Relaxed structures from a DFT study of interstitial Zn near the interface of amorphous Al2O3 on amorphous InGaZn4O7

They can include metastable forms and reference structures, such as a clean host or a free molecule. Learned potentials proposed many of the starting structures, and made any amorphous part.

A periodic cell (Al52Ga11In11O155Zn45, charge +2), relaxed in r2SCAN:
274
Lattice="11 0 0 0 11 0 0 0 25.5228" pbc="T T T"
Al 3.613 1.338 0.041
Zn 3.576 4.355 0.078
O 5.548 3.938 0.176
O 8.571 7.727 0.161
Zn 0.556 1.309 0.297
Al 10.7 4.549 0.378
Zn 5.095 8.601 0.404
Ga 6.625 0.48 0.525
Zn 2.216 6.984 0.451
Zn 10.517 7.871 0.485
O 6.99 9.709 0.584
In 7.584 5.789 0.687
O 3.211 8.837 0.789
Zn 8.604 2.275 1.444
O 2.989 5.573 1.443
O 6.017 7.169 1.426
O 3.936 1.883 1.683
O 10.403 1.541 1.864
O 6.849 1.356 2.12
O 7.77 3.963 2.074
O 0.884 7.584 2.092
In 7.749 8.43 2.134
O 10.857 4.455 2.162
In 5.705 3.197 2.295
Zn 4.46 6.505 2.392
O 8.694 6.573 2.543
Zn 1.362 5.669 2.613
Zn 2.371 8.911 2.662
Zn 10.741 10.872 2.838
O 1.683 10.699 2.933
O 9.544 9.345 2.952
Ga 3.047 0.96 3.055
Zn 0.328 2.758 3.2
O 4.872 4.873 3.334
Zn 10.505 7.687 3.554
O 3.798 7.903 3.618
O 6.95 9.579 3.646
In 8.951 4.81 3.654
O 2.165 2.436 3.812
O 4.4 10.983 3.81
Zn 6.308 0.617 3.859
O 5.484 2.509 4.389
Zn 5.263 8.956 4.447
O 1.962 5.463 4.466
Ga 8.641 10.011 4.601
O 10.2 3.357 4.729
In 3.433 3.839 4.689
O 10.283 0.158 4.802
Zn 5.738 5.759 4.841
O 0.936 8.382 4.851
O 9.972 6.298 5.033
Zn 2.615 7.302 5.086
O 7.671 0.44 5.346
O 7.569 5.026 5.28
Zn 0.966 10.307 5.352
O 6.353 7.395 5.567
Zn 4.308 0.546 5.686
In 0.386 4.819 5.762
O 8.931 8.631 5.783
Zn 9.437 1.583 5.909
Ga 8.126 6.866 5.915
O 4.657 4.668 6.104
O 2.458 0.262 6.178
In 6.459 3.248 6.183
O 5.061 9.773 6.205
In 10.75 7.926 6.611
O 1.86 3.591 6.665
O 3.277 7.74 6.837
Zn 6.651 10.814 6.907
O 5.409 1.473 7.033
Zn 1.547 1.67 7.022
O 8.208 2.468 7.14
Zn 5.375 8.165 7.242
O 0.6 6.159 7.442
O 0.771 9.53 7.41
Zn 2.876 9.62 7.389
O 10.732 1.503 7.582
O 8.769 6.906 7.729
Zn 4.699 5.128 7.983
O 6.263 4.044 8.216
Zn 2.37 6.814 8.229
O 6.774 9.627 8.422
Zn 9.716 2.88 8.523
Ga 1.989 3.86 8.521
O 5.61 6.771 8.532
Zn 4.248 1.206 8.559
Zn 0.057 10.857 8.621
Zn 7.008 2.347 8.78
Zn 7.31 5.636 8.848
O 2.594 2.154 8.913
Zn 10.256 5.734 8.942
O 3.868 10.327 8.918
O 3.133 5.145 9.136
In 8.37 8.527 9.147
O 8.808 4.484 9.323
O 0.418 4.014 9.43
O 9.543 10.158 9.704
O 2.36 7.77 9.846
O 5.691 1.41 9.93
O 8.588 2.054 10.059
Zn 5.725 10.258 10.059
O 10.429 7.179 10.232
O 1.173 10.986 10.239
O 7.531 7.099 10.416
Zn 5.527 7.323 10.376
In 2.86 9.647 10.676
Ga 8.599 0.402 10.838
In 2.13 1.723 10.964
Ga 1.069 7.308 11.031
Ga 8.43 3.692 11.077
Zn 3.475 5.143 11.173
O 4.776 8.886 11.235
O 6.606 3.924 11.31
O 7.201 10.394 11.339
Ga 5.417 2.493 11.37
Zn 0.406 4.42 11.37
Zn 10.807 9.999 11.395
O 3.721 3.228 11.605
Zn 8.984 6.981 11.713
O 3.44 0.349 11.843
O 9.602 4.959 11.818
O 4.921 6.18 11.921
O 1.699 5.811 12.024
O 1.202 8.831 12.065
O 9.818 0.435 12.218
O 0.724 2.68 12.186
Zn 6.473 5.349 12.697
O 9.419 8.66 12.657
O 8.426 2.619 12.835
Zn 4.718 7.884 12.949
Zn 7.753 9.591 12.989
O 5.597 1.65 13.13
Ga 10.163 2.003 13.162
Al 4.076 0.578 13.438
O 7.982 6.282 13.567
Zn 0.025 8.612 13.699
Zn 9.628 5.323 13.755
Zn 4.271 3.324 13.897
Al 1.998 6.126 13.923
O 3.005 7.58 13.886
Ga 7.084 2.459 14.065
Zn 1.563 2.743 14.067
O 6.309 8.363 14.066
O 2.684 4.491 14.197
O 0.234 6.672 14.228
O 3.154 1.705 14.34
O 10.417 3.73 14.342
O 6.18 4.123 14.255
O 4.202 10.028 14.351
O 0.169 1.33 14.54
O 7.244 10.641 14.576
Al 7.533 7.354 14.918
O 1.231 9.662 14.915
Al 2.862 8.954 14.962
Al 5.794 9.803 15.209
Al 0.345 0.024 15.607
O 7.767 1.907 15.726
O 8.966 7.871 15.826
Al 8.123 0.2 15.952
O 4.581 3.32 16.028
Al 5.873 4.811 15.966
O 4.334 5.748 15.978
Al 0.195 6.666 16.035
O 9.723 10.449 16.025
Al 10.627 3.75 16.052
Al 2.971 4.498 16.063
O 1.862 6.075 16.054
O 1.401 3.393 16.197
O 6.801 6.404 16.191
O 5.355 0.219 16.497
O 10.051 5.413 16.524
O 3.141 8.443 16.631
O 6.311 8.936 16.667
O 7.383 4.198 16.893
Al 4.849 1.852 16.96
Al 9.664 8.949 16.985
O 0.243 8.119 17.073
O 0.869 0.619 17.18
O 9.795 2.831 17.247
Al 1.726 2.158 17.343
Al 7.878 2.58 17.449
Al 3.464 6.52 17.352
Al 8.476 5.453 17.456
O 7.718 0.007 17.698
Al 6.356 7.487 17.73
O 3.308 1.625 17.756
Al 1.815 8.561 17.79
O 3.052 4.644 17.903
Al 6.028 10.299 17.954
O 6.112 2.433 18.112
O 4.982 6.543 18.387
O 7.715 6.638 18.534
O 2.399 7.168 18.66
O 9.519 9.488 18.686
O 0.975 2.411 18.935
O 1.692 9.922 18.865
Al 0.916 0.531 19.048
O 9.175 4.65 19.03
O 5.87 8.835 19.011
O 8.559 1.983 19.101
Al 10.037 3.06 19.089
Al 8.777 0.181 19.213
O 5.343 0.244 19.372
Zn 3.628 0.986 19.546
Al 2.775 4.261 19.555
Al 5.896 3.064 19.721
O 1.192 5.077 20.002
Al 5.251 5.97 20.023
O 10.493 0.45 20.106
O 4.008 3.01 20.102
O 6.486 4.709 20.051
Al 8.195 5.673 20.11
Al 10.022 8.581 20.107
Al 1.895 6.752 20.303
O 0.69 8.121 20.314
O 9.187 7.135 20.45
Al 5.042 8.707 20.54
O 3.628 5.546 20.596
O 7.783 10.742 20.613
O 2.175 0.369 20.675
Al 1.748 9.533 20.651
O 10.467 3.054 20.9
Al 6.177 0.359 20.973
O 3.222 8.507 20.989
O 5.986 2.115 21.212
O 5.814 7.208 21.153
Al 0.625 4.248 21.431
Al 10.651 1.465 21.648
O 9.664 9.287 21.694
O 5.29 9.982 21.678
Al 4.327 2.655 21.907
O 2.265 3.704 22.032
O 8.467 5.516 21.997
O 1.889 6.552 22.117
Al 9.039 7.254 22.2
Al 8.428 10.444 22.282
O 1.095 9.898 22.375
O 9.203 1.123 22.536
Al 2.277 0.343 22.562
O 3.903 1.108 22.615
Al 3.325 5.318 22.55
O 4.763 4.116 22.819
Al 2.988 8.056 22.811
O 0.997 1.606 22.87
O 7.655 7.995 22.945
O 6.826 0.308 22.984
O 10.861 4.715 22.973
O 4.239 6.832 23.111
Al 6.003 7.243 23.065
O 10.465 7.427 23.245
Al 8.995 4.547 23.346
O 7.567 3.381 23.401
Al 10.639 9.249 23.385
Al 5.069 10.499 23.415
O 3.3 9.814 23.522
Al 7.874 1.657 23.57
Al 0.855 6.307 23.683
Al 1.656 3.26 23.797
O 8.988 9.928 23.937
Al 6.082 4.251 24.02
O 2.306 5.057 24.089
O 5.774 8.836 24.105
O 6.592 5.911 24.167
O 1.96 7.802 24.239
Al 7.715 8.871 24.577
O 3.097 2.713 24.675
O 5.044 0.421 25.049
Al 2.133 9.552 25.022
O 9.102 4.702 25.125
O 0.318 9.479 25.081
O 0.458 3.133 25.155
O 7.994 1.458 25.285
O 2.158 0.329 25.421
O 0.353 6.114 25.434

A periodic cell (Al52Ga11In11O155Zn45, charge +2), relaxed in r2SCAN:
274
Lattice="11 0 0 0 11 0 0 0 25.5228" pbc="T T T"
Al 3.62 1.402 0.039
Zn 3.471 4.41 0.167
O 8.575 7.799 0.167
Zn 0.551 1.332 0.312
O 5.463 3.906 0.257
Al 10.684 4.59 0.39
Zn 5.077 8.666 0.36
Ga 6.608 0.549 0.52
Zn 2.215 7.066 0.451
Zn 10.519 7.953 0.501
O 7.013 9.788 0.557
In 7.602 5.862 0.709
O 3.204 8.909 0.779
O 5.993 7.236 1.395
Zn 8.599 2.313 1.485
O 2.955 5.664 1.48
O 3.946 1.907 1.694
O 10.386 1.574 1.867
O 6.863 1.383 2.129
O 7.751 4.008 2.069
O 0.864 7.648 2.091
In 7.734 8.493 2.12
O 10.833 4.504 2.169
In 5.697 3.219 2.352
Zn 4.472 6.554 2.409
O 8.643 6.606 2.534
Zn 1.324 5.741 2.639
Zn 2.379 8.96 2.668
O 9.534 9.382 2.939
O 1.679 10.741 2.892
Zn 10.747 10.903 2.855
Ga 3.042 0.989 3.055
Zn 0.321 2.794 3.201
O 4.846 4.908 3.347
Zn 10.498 7.744 3.588
O 3.782 7.939 3.629
O 6.931 9.609 3.643
In 8.935 4.847 3.661
O 4.385 0.013 3.825
O 2.157 2.47 3.801
Zn 6.295 0.634 3.874
O 5.498 2.529 4.4
O 1.943 5.494 4.476
Zn 5.263 8.962 4.467
Ga 8.632 10.031 4.596
O 10.184 3.372 4.722
In 3.398 3.869 4.718
O 10.279 0.169 4.805
Zn 5.719 5.772 4.864
O 0.919 8.398 4.879
O 9.97 6.303 5.01
Zn 2.602 7.334 5.105
O 7.557 5.049 5.288
O 7.666 0.448 5.353
Zn 0.925 10.305 5.425
O 6.338 7.413 5.572
Zn 4.289 0.527 5.711
O 8.935 8.626 5.736
In 0.372 4.824 5.766
Zn 9.43 1.593 5.907
Ga 8.109 6.885 5.919
O 4.65 4.673 6.12
O 2.447 0.24 6.212
In 6.452 3.256 6.198
O 5.069 9.777 6.219
O 1.864 3.585 6.645
In 10.722 7.913 6.648
O 3.274 7.749 6.854
Zn 6.657 10.808 6.919
O 5.409 1.466 7.036
Zn 1.546 1.666 7.037
O 8.205 2.479 7.128
Zn 5.377 8.175 7.27
O 0.603 6.146 7.441
O 0.749 9.52 7.43
Zn 2.846 9.606 7.454
O 10.727 1.484 7.57
O 8.797 6.934 7.714
Zn 4.691 5.118 8.007
O 6.247 4.025 8.231
Zn 2.375 6.796 8.236
O 6.782 9.591 8.415
Zn 9.717 2.866 8.513
Ga 1.99 3.847 8.511
O 5.612 6.758 8.538
Zn 4.25 1.188 8.563
Zn 0.053 10.859 8.644
Zn 7.003 2.325 8.775
O 2.597 2.142 8.904
Zn 7.295 5.617 8.878
Zn 10.252 5.71 8.947
O 3.868 10.314 8.964
O 3.124 5.123 9.149
In 8.38 8.509 9.195
O 8.795 4.468 9.304
O 0.399 3.98 9.385
O 9.544 10.149 9.706
O 2.373 7.76 9.845
O 5.689 1.378 9.93
O 8.577 2.021 10.025
Zn 5.721 10.216 10.049
O 10.433 7.157 10.218
O 1.198 10.966 10.237
O 7.535 7.06 10.424
Zn 5.527 7.292 10.393
In 2.864 9.62 10.742
Ga 8.588 0.384 10.845
In 2.153 1.696 10.966
Ga 1.08 7.261 11.02
Ga 8.44 3.653 11.062
Zn 3.472 5.094 11.214
O 6.617 3.895 11.323
Zn 0.427 4.36 11.339
O 4.784 8.855 11.265
O 7.196 10.352 11.324
Ga 5.432 2.467 11.366
Zn 10.815 9.994 11.404
O 3.738 3.175 11.625
Zn 9 6.908 11.727
O 9.629 4.91 11.783
O 4.947 6.121 11.911
O 3.373 0.331 11.983
O 1.693 5.743 11.987
O 1.192 8.795 12.034
O 9.819 0.425 12.198
O 0.804 2.673 12.193
O 9.378 8.624 12.615
Zn 6.484 5.309 12.733
O 8.48 2.593 12.769
Zn 4.708 7.797 12.972
Zn 7.704 9.504 12.975
O 5.62 1.63 13.112
Ga 10.251 1.986 13.142
Al 4.198 0.432 13.5
O 8.031 6.169 13.575
Zn 10.989 8.523 13.644
Zn 9.658 5.165 13.734
O 2.97 7.408 13.824
Zn 4.343 3.296 13.93
Al 1.913 5.988 13.937
Ga 7.152 2.441 14.009
O 0.135 6.589 14.108
O 6.353 8.168 14.117
Zn 1.734 2.53 14.206
O 2.698 4.335 14.155
O 4.242 9.782 14.236
O 0.399 1.126 14.304
O 6.213 4.064 14.312
O 10.421 3.57 14.364
O 7.129 10.545 14.542
O 3.505 1.448 14.751
O 1.238 9.485 14.842
Al 2.853 8.774 14.903
Al 7.637 7.219 14.958
Al 5.786 9.573 15.229
Al 0.375 10.89 15.48
O 7.887 1.837 15.585
Al 8.137 0.12 15.827
O 9.171 7.703 15.789
O 9.7 10.32 15.82
O 1.686 5.912 15.853
Al 5.844 4.712 16.049
O 4.357 5.759 15.977
Al 0.035 6.666 15.955
O 4.473 3.342 16.063
Al 10.674 3.686 16.073
Al 2.917 4.478 16.056
O 1.44 3.194 16.187
O 6.959 6.255 16.269
O 5.137 10.866 16.44
Al 4.511 1.579 16.48
O 9.998 5.314 16.502
O 3.193 8.299 16.569
O 6.56 8.84 16.679
Al 9.745 8.921 16.926
O 0.794 0.426 17.03
O 7.264 4.045 17.084
O 0.321 8.1 17.08
O 9.779 2.737 17.201
Al 1.499 1.909 17.426
Al 7.806 2.361 17.408
Al 8.412 5.344 17.443
Al 3.589 6.499 17.42
O 7.749 0.054 17.601
O 6.002 1.964 17.603
O 3.204 1.477 17.776
O 3.021 4.755 17.848
Al 6.459 7.474 17.815
Al 1.915 8.584 17.793
Al 6.052 10.315 17.897
O 5.11 6.476 18.445
O 7.811 6.625 18.588
O 9.44 9.424 18.619
O 2.492 7.184 18.654
O 0.968 2.908 18.79
O 2.206 9.997 18.784
Zn 5.103 2.645 19.019
Al 10.072 3.044 19.02
O 9.191 4.6 19.027
O 5.858 8.876 19.001
O 8.628 1.919 19.102
Al 8.894 0.151 19.166
Al 3.278 0.336 19.156
Al 2.296 4.09 19.247
O 5.047 0.224 19.326
O 3.57 3.023 20.034
Al 10.008 8.529 20.021
O 1.208 5.253 20.093
Al 8.317 5.688 20.09
Al 5.263 5.987 20.126
O 0.732 8.41 20.136
O 10.634 0.251 20.199
O 6.613 4.817 20.335
Al 2.073 6.972 20.346
Al 1.164 10.145 20.361
O 9.426 6.999 20.488
O 7.706 10.812 20.498
Al 5.002 8.717 20.551
O 2.396 0.43 20.726
O 3.689 5.629 20.745
Al 6.074 0.417 20.845
O 10.544 3.029 20.891
O 5.851 2.189 20.994
O 3.29 8.378 21.002
O 5.871 7.281 21.203
Al 0.628 4.303 21.42
Al 10.75 1.42 21.616
Al 6.507 3.661 21.619
O 9.485 9.192 21.612
O 5.263 10.055 21.64
Al 3.873 2.713 21.764
O 8.457 5.53 22.037
O 2.31 3.756 22.126
Al 8.387 10.506 22.15
O 1.839 6.665 22.152
Al 9.057 7.341 22.191
O 0.893 10.132 22.337
Al 2.31 0.338 22.543
O 9.225 1.16 22.468
Al 3.263 5.459 22.513
O 3.908 1.204 22.682
O 4.986 4.021 22.659
Al 2.983 8.127 22.774
O 6.807 0.414 22.9
O 1.058 1.684 22.887
O 10.892 4.757 22.982
O 7.662 7.916 23.05
Al 5.982 7.282 23.09
O 7.488 3.374 23.162
O 4.226 6.871 23.201
Al 9.097 4.622 23.346
O 10.457 7.522 23.274
Al 10.602 9.353 23.385
Al 5.041 10.622 23.358
O 3.235 9.895 23.472
Al 7.932 1.619 23.556
Al 0.853 6.41 23.7
Al 1.641 3.299 23.831
O 8.927 10.018 23.851
O 2.314 5.14 24.106
O 5.761 8.93 24.067
Al 5.974 4.255 24.177
O 6.536 5.88 24.214
O 1.942 7.903 24.246
Al 7.707 8.93 24.56
O 3.106 2.806 24.706
O 5.044 0.481 25.034
Al 2.108 9.629 25.022
O 9.065 4.664 25.105
O 0.281 9.583 25.085
O 0.453 3.176 25.186
O 7.932 1.617 25.266
O 2.168 0.395 25.438
O 0.311 6.161 25.432

A periodic cell (Al52Ga11In11O155Zn45, charge +2), relaxed in r2SCAN:
274
Lattice="11 0 0 0 11 0 0 0 25.5228" pbc="T T T"
Al 3.626 1.338 0.059
Zn 3.563 4.364 0.084
O 8.572 7.737 0.138
O 5.535 3.974 0.182
Zn 0.554 1.309 0.271
Al 10.687 4.557 0.351
Zn 2.222 6.972 0.433
Zn 5.093 8.599 0.397
Ga 6.632 0.49 0.531
Zn 10.519 7.917 0.461
O 7.01 9.724 0.577
In 7.565 5.796 0.695
O 3.215 8.834 0.796
Zn 8.608 2.289 1.441
O 6.013 7.178 1.425
O 2.981 5.579 1.459
O 3.955 1.894 1.696
O 10.411 1.551 1.851
O 6.858 1.365 2.123
O 7.763 3.965 2.085
O 10.862 4.457 2.134
O 0.877 7.605 2.078
In 7.755 8.441 2.124
In 5.706 3.205 2.307
Zn 4.457 6.512 2.397
O 8.679 6.576 2.529
Zn 1.346 5.685 2.609
Zn 2.374 8.913 2.659
Zn 10.741 10.89 2.835
O 9.552 9.353 2.949
O 1.686 10.697 2.999
Ga 3.054 0.967 3.064
Zn 0.335 2.775 3.188
O 4.879 4.884 3.343
Zn 10.517 7.702 3.556
O 3.803 7.91 3.626
O 6.957 9.58 3.647
In 8.949 4.824 3.655
O 2.17 2.449 3.808
O 4.412 10.989 3.812
Zn 6.32 0.618 3.858
O 5.481 2.511 4.402
O 1.958 5.473 4.463
Zn 5.266 8.967 4.453
Ga 8.649 10.015 4.602
O 10.209 3.374 4.719
In 3.432 3.854 4.691
O 10.289 0.164 4.802
Zn 5.741 5.776 4.851
O 0.947 8.388 4.853
O 9.974 6.312 5.024
Zn 2.623 7.306 5.093
O 7.572 5.04 5.285
Zn 1.004 10.325 5.309
O 7.674 0.44 5.351
O 6.361 7.409 5.58
Zn 4.328 0.573 5.685
In 0.387 4.833 5.765
O 8.941 8.641 5.79
Zn 9.444 1.584 5.91
Ga 8.135 6.878 5.926
O 4.659 4.679 6.111
O 2.476 0.285 6.176
In 6.465 3.263 6.184
O 5.051 9.783 6.214
In 10.765 7.952 6.615
O 1.859 3.603 6.675
O 3.288 7.738 6.844
Zn 6.654 10.812 6.91
Zn 1.548 1.679 7.02
O 5.427 1.48 7.052
O 8.219 2.485 7.129
Zn 5.387 8.173 7.253
O 0.602 6.175 7.446
O 0.8 9.544 7.41
Zn 2.899 9.63 7.375
O 10.738 1.507 7.588
O 8.772 6.914 7.74
Zn 4.707 5.138 7.991
O 6.272 4.051 8.219
Zn 2.374 6.825 8.24
O 6.777 9.621 8.421
Zn 9.72 2.888 8.518
Ga 1.997 3.862 8.534
O 5.62 6.777 8.548
Zn 4.246 1.207 8.565
Zn 0.078 10.859 8.626
Zn 7.004 2.34 8.767
O 2.597 2.157 8.933
Zn 7.32 5.641 8.855
Zn 10.27 5.743 8.95
O 3.876 10.326 8.925
O 3.14 5.151 9.145
In 8.371 8.529 9.168
O 8.821 4.492 9.33
O 0.429 4.019 9.448
O 9.564 10.152 9.705
O 5.693 1.408 9.936
O 2.368 7.77 9.864
O 8.588 2.05 10.036
Zn 5.728 10.259 10.06
O 10.443 7.171 10.256
O 1.178 10.99 10.256
O 7.545 7.096 10.439
Zn 5.539 7.329 10.392
In 2.869 9.65 10.684
Ga 8.614 0.405 10.826
In 2.126 1.728 10.989
Ga 8.436 3.686 11.068
Ga 1.083 7.307 11.056
Zn 3.478 5.153 11.184
O 6.608 3.929 11.307
O 4.786 8.893 11.254
O 7.23 10.367 11.314
Ga 5.416 2.501 11.365
Zn 0.419 4.419 11.387
Zn 10.815 9.989 11.409
O 3.723 3.233 11.621
Zn 9.006 6.962 11.735
O 9.612 4.939 11.842
O 3.441 0.348 11.857
O 4.925 6.189 11.935
O 1.71 5.81 12.043
O 1.217 8.833 12.088
O 9.82 0.427 12.219
O 0.72 2.683 12.232
Zn 6.482 5.355 12.694
O 9.449 8.642 12.684
O 8.421 2.593 12.779
Zn 4.727 7.89 12.969
Zn 7.794 9.588 12.97
O 5.599 1.651 13.125
Ga 10.15 1.987 13.187
Al 4.09 0.565 13.448
O 7.994 6.264 13.578
Zn 0.059 8.602 13.73
Zn 9.629 5.268 13.783
Zn 4.258 3.319 13.89
O 3.01 7.578 13.904
Ga 7.091 2.479 14.018
Al 1.996 6.122 13.957
Zn 1.553 2.7 14.106
O 6.331 8.353 14.103
O 2.666 4.471 14.204
O 0.217 6.638 14.23
O 6.184 4.128 14.252
O 3.159 1.683 14.353
O 10.291 3.641 14.436
O 4.246 10.023 14.376
O 7.298 10.645 14.541
O 0.154 1.281 14.558
Al 7.561 7.333 14.931
Al 2.897 8.949 14.991
O 1.26 9.654 14.976
Al 5.864 9.808 15.214
O 7.849 1.927 15.643
Al 0.362 0.012 15.665
Al 8.177 0.214 15.911
O 9.028 7.765 15.853
O 4.58 3.311 16.005
Al 5.864 4.8 15.97
O 4.322 5.73 15.994
O 1.845 6.064 16.039
Al 0.155 6.625 16.041
O 9.736 10.391 16.044
Al 10.574 3.657 16.143
Al 2.941 4.497 16.059
O 1.365 3.364 16.194
O 6.785 6.408 16.205
O 5.476 0.227 16.471
O 10.053 5.34 16.566
O 3.186 8.439 16.65
O 6.526 9.006 16.693
Al 4.88 1.846 16.926
O 7.411 4.194 16.884
Al 9.67 8.896 17.014
O 0.242 8.071 17.093
O 0.833 0.715 17.219
Al 1.837 2.164 17.331
Al 7.827 2.522 17.372
O 9.755 2.752 17.431
Al 8.45 5.506 17.44
Al 3.48 6.451 17.405
O 3.364 1.458 17.648
O 7.812 0.272 17.706
Al 6.345 7.515 17.741
Al 1.823 8.53 17.773
O 3.011 4.592 17.904
Al 6.089 10.346 17.966
O 6.101 2.447 18.067
O 5.008 6.499 18.405
O 7.739 6.729 18.513
O 2.416 7.152 18.654
O 9.486 9.505 18.7
O 1.61 9.905 18.819
O 1.341 2.491 19.003
O 5.829 8.846 18.969
Al 1.013 0.597 19.065
O 9.156 4.801 19.063
Al 8.811 0.208 19.225
Al 9.816 3.189 19.216
O 8.251 2.256 19.316
O 5.397 0.253 19.371
Zn 3.703 1.083 19.528
Al 2.565 4.013 19.509
Al 6.574 2.942 19.701
O 10.448 0.718 19.941
O 6.56 4.693 20.037
O 1.106 5.077 19.98
Al 5.188 5.824 20.024
Al 8.122 5.81 20.109
Al 10.039 8.616 20.137
O 3.813 2.913 20.194
Al 1.915 6.676 20.277
O 0.685 8.065 20.276
O 9.077 7.271 20.536
Al 5.048 8.631 20.519
O 2.18 0.31 20.619
O 3.548 5.484 20.589
Al 1.774 9.469 20.583
O 7.799 10.772 20.596
O 10.441 3.123 20.908
O 3.245 8.473 20.946
Al 6.167 0.318 20.988
O 5.823 7.117 21.106
O 6.064 2.107 21.167
Al 0.546 4.369 21.469
Al 10.649 1.522 21.634
O 9.828 9.548 21.631
O 5.329 9.902 21.672
Al 4.443 2.633 21.816
O 8.424 5.504 21.991
O 2.102 3.77 22.092
O 1.842 6.553 22.114
Al 9.001 7.179 22.272
O 1.243 9.761 22.348
Al 8.463 10.498 22.266
Al 2.333 0.307 22.482
O 3.971 1.084 22.547
O 9.185 1.203 22.514
Al 3.278 5.311 22.522
O 1.009 1.513 22.826
O 4.731 4.1 22.794
Al 2.931 8.091 22.783
O 7.646 8.027 22.917
O 6.826 0.311 22.961
O 10.755 4.818 22.992
Al 5.977 7.252 23.038
O 4.206 6.86 23.068
O 10.45 7.493 23.216
Al 10.676 9.297 23.332
O 7.511 3.391 23.403
Al 8.931 4.553 23.366
Al 5.082 10.489 23.409
O 3.333 9.834 23.549
Al 7.847 1.675 23.569
Al 0.83 6.34 23.686
Al 1.68 3.265 23.799
O 8.995 9.941 23.899
Al 6.031 4.272 24.013
O 2.306 5.081 24.122
O 6.58 5.924 24.138
O 5.785 8.836 24.112
O 1.949 7.816 24.247
Al 7.718 8.89 24.559
O 3.098 2.701 24.682
O 5.06 0.439 25.042
O 0.328 9.534 25.041
Al 2.149 9.57 25.029
O 0.43 3.133 25.102
O 9.064 4.69 25.142
O 7.996 1.467 25.279
O 0.317 6.138 25.424
O 2.177 0.328 25.506
